Simulation summary

Compound  Symmetry  System  Method  Remark  Result
Pca2₁ ZrO2 with Al on 9.38% and V on 9.38% of the cation sites  -  unstressed, one Zr26Al3V3O64 special quasi-random structure, single-domain, long axis labelled 1, positive 3 along the polarization relative to the fluorite parent phase  r²SCAN+rVV10  not checked against measurements; the polar phase is strongly distorted  piezoelectric constant e31 -2.87 C/m²; piezoelectric constant e32 -2.54 C/m²; piezoelectric constant e15 -0.91 C/m²; piezoelectric constant e24 1.17 C/m²
the reaction Ti(N(CH3)2)Cl2* → Ti(N(CH3)2)Cl* + Cl* on Al-terminated γ-TiAl(110)  -  -  harmonic transition-state theory on rev-vdW-DF2  this method missed its lab check on barriers  log10 of the forward rate constant in s⁻¹ (200 °C) 8.0; log10 of the forward rate constant in s⁻¹ (300 °C) 8.9; log10 of the forward rate constant in s⁻¹ (400 °C) 9.6; log10 of the backward rate constant in s⁻¹ (300 °C, per site at unit coverages) 11.9
pristine (111) facet of Rh  -  ordered monolayer of the thiol C4H10S (R-SH → RS* + ½ H2, R = butyl), coverage 4.02 molecules nm⁻², 1 per surface cell  r²SCAN+rVV10 on rev-vdW-DF2 geometries  not checked against measurements  reaction energy per molecule (from the uncoated surface and the gas, negative if favourable) -2.44 eV; work function of the uncoated surface 5.24 eV
amorphous InGaZnO4 (cooled at 270 K/ps)  -  O atom (bonded to 1 In, 1 Ga and 2 Zn at 1.84 to 2.17 Å), defect-free, quenched sample 2  r²SCAN with semicore states  such values missed their lab check; a learned potential made the glass  quadrupole coupling C_Q of ¹⁷O -2.37 MHz
Pd5AgP  P4/mmm, tetragonal  (001) single crystal, transport along [100], fully diffuse surface scattering (p = 0)  r²SCAN + a Boltzmann size-effect model  not checked against measurements; its bulk resistivity comes from a calculation that missed its lab check  thin-film resistivity at 295 K (5 nm thick) 20.2 μΩ cm; thin-film resistivity at 295 K (10 nm thick) 15.0 μΩ cm; thin-film resistivity at 295 K (20 nm thick) 11.9 μΩ cm
aqueous Si-O bond rupture in the Si(NHSiH3)2(OH)-OSiH3 cluster model of Si oxynitride with F⁻ as the etching species  -  3 additional explicit H₂O, etchant at 1 mol L⁻¹, associative reaction path  LC-ωPBE-D3(BJ)/SMD//B3LYP-D4  this method missed its lab check  Gibbs energy barrier at 25 °C (largest rise from the reactants or any minimum reached first) 81.0 kJ/mol; log10 of the Eyring rate per bond in s⁻¹ (25 °C, 1 mol/L of etchant) -1.4
α-AlF3(01-12) with one added AlF3 unit  -  reaction Al* + F* + SiH4(g) → AlH* + SiH3F(g) at the added Al atom (originally bonded to 5 F), 1.92 nm² cell  HSE06-D3(BJ)//r²SCAN+rVV10  not checked against measurements  reaction energy of the ligand's uptake 0.56 eV
adlayer of tmm on Al-terminated RuAl(100)  -  1.07 nm² cell, tmm: trimethylenemethane  RPBE//rev-vdW-DF2  not checked against measurements; a forced packing, past saturation  mean formation energy per adsorbate (4.7 per nm², against CH4(g) and H2(g)) 5.25 eV; mean formation energy per adsorbate (5.6 per nm², against CH4(g) and H2(g)) 6.06 eV
vanadium on Mo's site in free-standing monolayer 2H-MoSe2  -  -  HSE  such values missed their lab check  transition level above valence band (+1/0) -0.09 eV; transition level below conduction band (+1/0) 2.07 eV; transition level relative to the vacuum level (+1/0) -5.82 eV; transition level above valence band (0/-1) 0.67 eV; transition level below conduction band (0/-1) 1.31 eV; transition level relative to the vacuum level (0/-1) -5.05 eV
clean (110) surface of tungsten  -  reaction FC6H4NH2 → C6H5FN* + H* (by N-H scission), in-plane cell area 1.13 nm²  rev-vdW-DF2//r²SCAN+rVV10  r2SCAN+rVV10 missed its lab check on barriers  activation barrier (from the adsorbed state) 0.89 eV; transition-state energy (relative to the separated reactants) -2.17 eV
hydroxylated monoclinic HfO2(-111), with 2.3 terminal OH and 2.3 bridging OH per nm²  -  band of the Hf-O stretch of OH bonded to two Hf (mixed with the skeletal bend at Hf bonded to three Br and three O; one mode per cell) at the reacting site after the step O-H* + HfBr4 → O-HfBr3* + HBr, 1.3 nm² cell  r²SCAN+rVV10  not checked against measurements; the product may have lower forms; less sure, as it couples to atoms that were held  infrared intensity (per cell, field normal to the surface) 6.0 km/mol
reaction of adsorbed HCOOH with adsorbed Br to give adsorbed HCOO and adsorbed HBr on Mo(110) pre-covered with 5.3 Br atoms per nm²  -  slab cell with a surface area of 1.12 nm²  r²SCAN+rVV10//rev-vdW-DF2  the same calculation in rev-vdW-DF2 missed its lab check on clean surfaces' barriers; the layer rearranges into a higher form than its reference, and a lower one may exist  activation barrier from the separately adsorbed reactants 1.42 eV; reverse activation barrier from the separately adsorbed products 0.31 eV; energy of the transition state less that on the clean surface, both relative to the gas 1.14 eV
Ge-doped monoclinic ZrO2 (P21/c) with 25% of cation sites substituted  -  relaxed lattice parameters and positions (zero stress), one Zr24Ge8O64 SQS, no configurational averaging  r²SCAN+rVV10  the monoclinic phase is strongly distorted  mean Bader charge of Ge 2.52 e; mean Bader charge of Zr 2.68 e; mean Bader charge of O -1.32 e
gaseous InBr2(NCMe)  -  name: (acetonitrile)dibromoindium  ωB97M-V//ωB97X-D3(BJ)  not checked against measurements  adiabatic ionization energy 6.49 eV
3C-SiC (F-43m) with Te on 3.12% of the C sites (1.5×10²¹ cm⁻³)  -  periodic array of neutral dopants, at the undoped r2SCAN lattice, no spin-orbit coupling  TASK on r²SCAN geometries  not checked against measurements  Fermi level above the conduction band edge (undoped host with as many electrons in rigid bands) 1.031 eV; density of states at the Fermi level (undoped host with as many electrons in rigid bands) 5.2e+21 per eV per cm³
the gas-phase reaction SnF4(NCMe) → SnF4 + MeCN  -  NCMe: acetonitrile  a collision-limit estimate on ωB97M(2)//PBE0-D3(BJ)  not checked against measurements  log10 of an upper bound on the high-pressure rate constant in s⁻¹ (200 °C) 9.1; log10 of an upper bound on the high-pressure rate constant in s⁻¹ (300 °C) 10.5; log10 of an upper bound on the high-pressure rate constant in s⁻¹ (400 °C) 11.4